Formula; Space group; System; Theory; Remark; Result
4H-SiC; P63mc, #186; complex formed by a silicon antisite on the carbon site and a gallium-for-silicon substitution, 4H polytype, charge 0, spin 1/2, on the hexagonal site of Si and the quasi-cubic site of C, about Cs symmetry, nucleus: C with 3 Si at 1.86 to 1.87 Å and 1 Ga at 1.96 Å, 3.21 Å from the atom with the most spin, mean of 2 alike; r2SCAN on HSE06 geometries; -; net spin on the atom (in its Voronoi cell) 0.072 electrons
diamond-cubic Ge; -; carbon–vacancy pair, at the measured lattice, charge -1, spin 1/2, about Cs symmetry, nucleus: Ge with 1 C at 1.99 Å and 3 Ge at 2.48 to 2.51 Å, 1.99 Å from the atom with the most spin, mean of 3 alike; HSE; sensitive to the k-mesh; "net spin on the atom (in its Voronoi cell) -0.012 electrons; net s spin on the atom (in its PAW sphere) -0.004 electrons; net p spin on the atom (in its PAW sphere) -0.019 electrons; net d spin on the atom (in its PAW sphere) 0.010 electrons"
wurtzite AlN; P63mc, #186; complex formed by a hafnium-for-aluminum substitution and a hafnium-for-aluminum substitution, charge 0, spin 1, about Cs symmetry, nucleus: Hf with 5 N at 2.05 to 2.90 Å, part of the defect and with the most spin, mean of 2 alike; HSE; the ground state is unsure; "net spin on the atom (in its Voronoi cell) 0.552 electrons; net s spin on the atom (in its PAW sphere) 0.005 electrons; net p spin on the atom (in its PAW sphere) 0.018 electrons; net d spin on the atom (in its PAW sphere) 0.344 electrons"
C; Fd-3m, #227; complex formed by a substitutional oxygen atom and a substitutional magnesium atom, charge -1, spin 1/2, about Cs symmetry, nucleus: C with 4 C at 1.53 to 1.55 Å, 2.32 Å from the atom with the most spin, mean of 2 alike; r2SCAN on HSE06 geometries; -; net spin on the atom (in its Voronoi cell) 0.042 electrons
ferroelectric orthorhombic HfO2; -; complex formed by a nitrogen-for-oxygen substitution and a nitrogen-for-oxygen substitution, charge +1, spin 1/2, on the O site with 3 Hf at a mean 2.10 Å and the O site with 3 Hf at a mean 2.10 Å, about C1 symmetry, nucleus: Hf with 5 O at 2.03 to 2.19 Å and 2 N at 2.05 to 2.19 Å, 2.05 Å from the atom with the most spin; r2SCAN on HSE06 geometries; the electron may be partly the host's own; net spin on the atom (in its Voronoi cell) -0.003 electrons
diamond cubic Si; Fd-3m, #227; complex formed by an interstitial manganese atom and a substitutional gold atom, charge 0, spin 2, about Cs symmetry, nucleus: Si with 4 Si at 2.32 to 2.36 Å, 4.83 Å from the atom with the most spin; PBEsol on HSE06 geometries; sensitive to the k-mesh; net spin on the atom (in its Voronoi cell) 0.050 electrons
monoclinic ZrO2; P21/c, #14; complex formed by a hafnium-for-zirconium substitution and a chlorine-for-oxygen substitution, charge 0, spin 1/2, on the O site with 3 Zr at a mean 2.09 Å, about C1 symmetry, nucleus: Zr with 7 O at 2.06 to 2.30 Å, 3.3 Å from the atom with the most spin; HSE; -; "net spin on the atom (in its Voronoi cell) 0.019 electrons; net s spin on the atom (in its PAW sphere) 0.001 electrons; net d spin on the atom (in its PAW sphere) 0.013 electrons"
zinc-blende Si0.5Ge0.5; -; manganese-for-silicon substitution, an ordered alloy, charge +1, spin 1, about Td symmetry, nucleus: Ge with 4 Si at 2.40 to 2.41 Å, 6.07 Å from the atom with the most spin, mean of 12 alike; r2SCAN on HSE06 geometries; may be spin-contaminated; net spin on the atom (in its Voronoi cell) -0.021 electrons
wurtzite ZnO; -; complex formed by a sulfur-for-oxygen substitution and a silver-for-zinc substitution, charge 0, spin 1/2, about C3v symmetry, nucleus: Ag with 3 O at 2.19 to 2.21 Å and 1 S at 2.32 Å, part of the defect and with the most spin; PBEsol on HSE06 geometries; -; net spin on the atom (in its Voronoi cell) 0.298 electrons
cubic Y2O3; -; complex formed by a zirconium-for-yttrium substitution and an aluminum-for-yttrium substitution, charge 0, spin 1/2, on the Y site with 6 O at a mean 2.28 Å and the Y site with 6 O at a mean 2.28 Å, about C1 symmetry, nucleus: Zr with 6 O at 2.01 to 2.23 Å, part of the defect, 6.01 Å from the atom with the most spin; DD-PBE0 on HSE06 geometries; -; net spin on the atom (in its Voronoi cell) 0.000 electrons
ZB GaAs; -; complex formed by a missing gallium atom and a silicon-for-gallium substitution, charge 0, spin 1, about C1 symmetry, nucleus: Ga with 4 As at 2.45 to 2.47 Å, 2.45 Å from the atom with the most spin; PBEsol on HSE06 geometries; the ground state is unsure; net spin on the atom (in its Voronoi cell) 0.017 electrons
zinc-blende GaP; F-43m, #216; antimony-for-gallium substitution, charge -1, spin 1/2, about C3v symmetry, nucleus: Ga with 4 P at 2.35 to 2.37 Å, 3.29 Å from the atom with the most spin, mean of 3 alike; HSE; -; "net spin on the atom (in its Voronoi cell) 0.018 electrons; net s spin on the atom (in its PAW sphere) -0.002 electrons; net p spin on the atom (in its PAW sphere) -0.002 electrons; net d spin on the atom (in its PAW sphere) 0.009 electrons"